DFT results

| formula | system | functional | remark | Fermi contact term for ⁶⁹Ga [MHz] | ⁶⁹Ga anisotropic hyperfine parameter b (A∥ = a + 2b) [MHz] |
|---|---|---|---|---|---|
| GaN | O_{N}–Fe_{Ga} pair, charge +1, spin 5/2, about Cs symmetry, nucleus: Ga with 4 N at 1.94 to 1.95 Å, 3.2 Å from the atom with the most spin | DD-PBE0 on HSE06 geometries | the isotropic part lacks core polarization | 6.34 | 1.38 |